Calculated properties

With r2SCAN+rVV10, we obtain for Ge-doped t-ZrO2 (P42/nmc, 6.25% Ge on cation sites) (epitaxially strained to the (111) plane of the polar phase at -1% biaxial strain, in its own lowest-energy orientation, single Zr30Ge2O64 SQS) (remark: not checked against measurements) a pseudocubic short-axis length of 5.059 Å, a second-longest pseudocubic lattice parameter of 5.064 Å and a longest pseudocubic lattice constant of 5.235 Å.
With GGA-PBEsol, we obtain for tetragonal (P42/nmc) Hf0.5Zr0.5O2 with Lu on 6.25% of the cation sites and Ta on 6.25% of the cation sites (stress-free, one quasi-random Hf14Zr14Lu2Ta2O64 cell) (remark: not checked against measurements) a pseudocubic short-axis length of 5.061 Å, a second-longest pseudocubic lattice parameter of 5.070 Å and a longest pseudocubic lattice constant of 5.176 Å.
Calculations on non-polar orthorhombic (Pbcn) HfO2 with Zr on 50% of the cation sites, with the dopants filling adjacent cation planes in turn, normal to the polar phase's b axis (stress-free, Hf16Zr16O64 cell) with GGA-PBEsol yield a pseudocubic short-axis length of 4.945 Å, a second-longest pseudocubic lattice parameter of 5.199 Å and a longest pseudocubic lattice constant of 5.696 Å.
Calculations on m-phase HfO2 (P21/c), Al dopant at 6.25% of cation sites, O vacancies at 1.56% (charge-compensating) and 3.12% (uncompensated) of O sites (fully relaxed, single Hf30Al2O61 SQS) with HSE (remark: not checked against measurements) yield a pseudocubic short-axis length of 5.120 Å, a second-longest pseudocubic lattice parameter of 5.134 Å and a longest pseudocubic lattice constant of 5.283 Å.
Calculations on Al-doped antipolar orthorhombic Pbca ZrO2 with 6.25% Al on the cation sites and 1.56% charge-compensating O vacancies on the O sites (epitaxially strained to the (001) plane of the polar phase at +2% biaxial strain, in its own lowest-energy orientation, single Zr30Al2O63 SQS) with DFT-LDA (remark: not checked against measurements) yield a pseudocubic short-axis length of 4.891 Å, a second-longest pseudocubic lattice parameter of 5.100 Å and a longest pseudocubic lattice constant of 5.293 Å.
Calculations on P21/c Hf0.5Zr0.5O2 with 3.12% of the cations replaced by Ba, charge-balanced by O vacancies at 1.56% site concentration (epitaxially strained to the (001) plane of the polar phase at +1% biaxial strain, in its own lowest-energy orientation, single Zr16Hf15BaO63 SQS) with DFT-LDA (remark: not checked against measurements) yield a pseudocubic short-axis length of 5.049 Å, a second-longest pseudocubic lattice parameter of 5.191 Å and a longest pseudocubic lattice constant of 5.269 Å.
Calculations on 75 cat.% Zr-doped tetragonal HfO2 (P42/nmc), dopants filling adjacent cation planes in turn normal to the polar-phase b axis (fully relaxed Zr24Hf8O64 supercell) with DFT-LDA yield a pseudocubic short-axis length of 5.024 Å, a second-longest pseudocubic lattice parameter of 5.025 Å and a longest pseudocubic lattice constant of 5.109 Å.
Calculations on monoclinic (P21/c) Hf0.5Zr0.5O2 with La on 12.5% of the cation sites and Nb on 12.5% of the cation sites (stress-free, one quasi-random Hf12Zr12La4Nb4O64 cell) with HSE (remark: not checked against measurements) yield a pseudocubic short-axis length of 5.200 Å, a second-longest pseudocubic lattice parameter of 5.220 Å and a longest pseudocubic lattice constant of 5.414 Å.
With GGA-PBEsol, we obtain for monoclinic (P21/c) Hf0.5Zr0.5O2 with Al on 6.25% of the cation sites and Ta on 6.25% of the cation sites (clamped to the polar phase's (001) plane at +2% biaxial strain, in its own lowest orientation, one quasi-random Hf14Zr14Al2Ta2O64 cell) (remark: not checked against measurements) a pseudocubic short-axis length of 5.090 Å, a second-longest pseudocubic lattice parameter of 5.096 Å and a longest pseudocubic lattice constant of 5.348 Å.
With DFT-LDA, we obtain for germanium-doped Hf0.5Zr0.5O2, monoclinic P21/c polymorph, 6.25% cation-site doping (epitaxially strained to the (111) plane of the polar phase at 0% biaxial strain, in its own lowest-energy orientation, single Hf15Zr15Ge2O64 SQS) (remark: not checked against measurements; the monoclinic phase is strongly distorted) a pseudocubic short-axis length of 5.013 Å, a second-longest pseudocubic lattice parameter of 5.117 Å and a longest pseudocubic lattice constant of 5.327 Å.
Calculations on P42/nmc ZrO2 containing 6.25 cation% Gd, 3.12 cation% Ti and compensating vacancies on 1.56% of O sites (fully relaxed, single Zr29Gd2TiO63 SQS) with r²SCAN (remark: not checked against measurements) yield a pseudocubic short-axis length of 5.115 Å, a second-longest pseudocubic lattice parameter of 5.115 Å and a longest pseudocubic lattice constant of 5.203 Å.
With GGA-PBEsol, we obtain for tetragonal (P42/nmc) ZrO2 with Nb on 3.12% of the cation sites and N on 1.56% of the anion sites (stress-free, one quasi-random Zr31NbO63N cell) (remark: not checked against measurements) a pseudocubic short-axis length of 5.068 Å, a second-longest pseudocubic lattice parameter of 5.068 Å and a longest pseudocubic lattice constant of 5.179 Å.